At the r2SCAN+D3(BJ) level, a Sn_Bi center in Sr₂HgPBi (P1̄, triclinic) (1 in every 6 substituted) (remark: doubtful: it includes the strain energy of another functional's geometry) shows a substitution energy of 0.61 eV.
According to HSE, a K_W center in WAlO₄ (Cmmm, orthorhombic) (1 in every 4 substituted) has a substitution energy of 5.28 eV.
According to r²SCAN, a Cs_K center in K₂HfH₆ (P6̄2m, hexagonal) (1 in every 12 substituted) has a substitution energy of 0.57 eV.
At the r2SCAN-L level, a Pd_Ge center in MnCo₂Ge (Fm3̄m, cubic) (1 in every 8 substituted) (remark: doubtful: it includes the strain energy of another functional's geometry) shows a substitution energy of 2.01 eV.
At the PET-MAD-S 1.6 (machine-learned potential) level, a Rh_Ag center in L1₂-ordered Pt₃Ag (1 in every 8 substituted) shows a substitution energy of -0.32 eV.
At the r2SCAN+SOC level, Sn substituting for Pt in orthorhombic PtSi (Pnma) (1 in 16) (remark: doubtful: it includes the strain energy of another functional's geometry) shows a substitution energy of 4.25 eV.
According to r²SCAN, an In_Zn center (6-fold site) in SrZn₅ (P6/mmm, hexagonal) (1 in every 30 substituted) has a substitution energy of 0.22 eV.
At the r2SCAN+rVV10 level, Li substituting for Ag (5-fold site) in Ag2HPO4 (P3112) (1 in 6) shows a substitution energy of -3.41 eV.
According to AM05, Ba substituting for Rb in RbKAuSb (P21/m) (1 in 8) (remark: doubtful: it includes the strain energy of another functional's geometry) has a substitution energy of -0.09 eV.
At the r2SCAN+SOC level, a W_V center (site 2 of 2) in V₄InC₂Sb (P6̄m2, hexagonal) (1 in every 16 substituted) (remark: doubtful: it includes the strain energy of another functional's geometry) shows a substitution energy of 1.08 eV.
According to r2SCAN+SOC, a Bi_Ta center (site 1 of 3) in Hf₃Ta₄NbC₈ (P2/m, monoclinic) (1 in every 8 substituted) (remark: doubtful: it includes the strain energy of another functional's geometry) has a substitution energy of 8.28 eV.
According to LDA, a Si_P center in Ag₂HPS₄ (P1, triclinic) (1 in every 4 substituted) (remark: doubtful: it includes the strain energy of another functional's geometry) has a substitution energy of -0.66 eV.
According to PET-OMAD-S (machine-learned potential), a Ge_In center (site 3 of 4) in In₇P₆As (Imm2, orthorhombic) (1 in every 14 substituted) has a substitution energy of 0.54 eV.
According to r²SCAN, a Fe_Ru center in Ba₃Ru₂NiO₉ (P3̄m1, trigonal) (1 in every 4 substituted) (remark: not the ground state; doubtful) has a substitution energy of 0.05 eV.
At the LDA level, a Ge_Si center in Bi₂Si₂O₇ (C2/m, monoclinic) (1 in every 6 substituted) (remark: doubtful: it includes the strain energy of another functional's geometry) shows a substitution energy of 3.86 eV.
According to SCAN+rVV10, an As_S center in BaIn₂S₂Se₂ (Cccm, orthorhombic) (1 in every 8 substituted) (remark: doubtful: it includes the strain energy of another functional's geometry) has a substitution energy of 2.41 eV.
According to LDA, a P_Te center (next to 3 Pd) in HfPdTe₄ (P3̄m1, trigonal) (1 in every 16 substituted) (remark: doubtful: it includes the strain energy of another functional's geometry) has a substitution energy of 0.59 eV.
At the HSE level, an As_Si center (site 5 of 5) in Si₅C₇ (Pm, monoclinic) (1 in every 20 substituted) (remark: doubtful: it includes the strain energy of another functional's geometry) shows a substitution energy of 2.59 eV.
According to HSE, a Ba_Sr center (9-fold site) in Sr₅MgZn₂ (Fmmm, orthorhombic) (1 in every 20 substituted) has a substitution energy of 0.08 eV.
According to rMS-RPBEl, Sb substituting for As in Al4P3As (P3m1) (1 in 4) has a substitution energy of 1.25 eV.
According to GGA-PBEsol, Pd substituting for Co in TaCo2Al (Fm-3m) (1 in 16) has a substitution energy of 0.51 eV.
At the HSE level, an Ag_Pd center in V₂CoPd (P4/mmm, tetragonal) (1 in every 8 substituted) shows a substitution energy of 1.47 eV.
At the r2SCAN+D3(BJ) level, a Ge_Si center (site 3 of 3) in PtPdSi (Pm, monoclinic) (1 in every 12 substituted) (remark: doubtful: it includes the strain energy of another functional's geometry) shows a substitution energy of 0.89 eV.
According to r2SCAN+SOC, a Sn_Mg center in SrMgAu₂Ga₂ (P3̄m1, trigonal) (1 in every 9 substituted) (remark: doubtful: it includes the strain energy of another functional's geometry) has a substitution energy of 1.39 eV.
At the r2SCAN+SOC level, a Mg_In center in ordered YSc₀.₅In₀.₅N₂ (C2/m, monoclinic) (1 in every 4 substituted) shows a substitution energy of -0.57 eV.
According to r2SCAN+rVV10, a Ge_Co center in a sheet of CoAlCl₆ (1 in every 4 substituted) (remark: doubtful: the cells may be in different spin or electronic states, so their differences needn't come from the stated change) has a substitution energy of 0.68 eV.
According to r²SCAN, a Cu_Ir center (site 1 of 3) in La₂TiIr₄Ge₃ (C222, orthorhombic) (1 in every 12 substituted) has a substitution energy of 1.23 eV.
According to r2SCAN+SOC, Nb substituting for Ta in Ta3Zn2N (P4132) (1 in 12) has a substitution energy of -0.13 eV.
According to MACE-MPA-0 (machine-learned potential), a Pt_Pd center in ScPdAg (I4mm, tetragonal) (1 in every 9 substituted) has a substitution energy of -0.43 eV.
According to HSE, a H_O center in rhombohedral lanthanum gallium oxide (1 in every 18 substituted) has a substitution energy of 5.90 eV.
According to r²SCAN, a Se_S center in Sc₂SbS (R3̄m, rhombohedral) (1 in every 7 substituted) has a substitution energy of 0.47 eV.
According to MACE-MPA-0 (machine-learned potential), an Au_Zn center in ZrZnInAl (Pmmm, orthorhombic) (1 in every 8 substituted) has a substitution energy of -0.42 eV.